compound	symmetry	system	theory	result
YRuO₄(001) surface	P2₁/c, no. 14	10.8 Å film	PBEsol	density of electronic states g(E) within roughly 0.2 eV on either side of the Fermi level 0.419 states/eV per atom
IrGaGe₂(110) surface	Cmcm, no. 63	3.6 Å film	HSE06	workfunction 4.4 eV
Mo (molybdenum)	Im3̄m, no. 229	substitutional Ag, 1 in 32	MS1	density of electronic states g(E) within roughly 0.4 eV on either side of the Fermi level 0.625 states/eV per atom
ScHfN₂(110) surface	P4/mmm, no. 123	9.0 Å film	PET-OMat-S (machine-learned potential)	E_surf 1.2 J/m^2